Simulation summary

At the optB88-vdW//rev-vdW-DF2 level, the decomposition of surface-bound HCHO to surface-bound CH₂ and O on Rh(111) with 6.0 coadsorbed Cl atoms per nm² (surface cell area 1.01 nm²) (remark: the same calculation in rev-vdW-DF2 missed its lab check on clean surfaces' barriers) shows a reaction barrier measured from the adsorbed reactant of 1.30 eV, a reverse activation energy relative to the separately adsorbed products of 1.11 eV, an E_TS − E(gas-phase reactant) of 0.58 eV and an E_TS(covered) − E_TS(clean), both relative to the gas phase of 0.61 eV.
According to r2SCAN+rVV10//rev-vdW-DF2, the reaction CH3CH2I* → C2H5* + I* on Ir(111) precovered with 11.6 F per nm² (1.03 nm² cell) (remark: the same calculation in rev-vdW-DF2 missed its lab check on clean surfaces' barriers) has a reaction barrier measured from the adsorbed reactant of 0.43 eV, a reverse activation energy relative to the separately adsorbed products of 1.86 eV and an E_TS(covered) − E_TS(clean), both relative to the gas phase of -1.10 eV.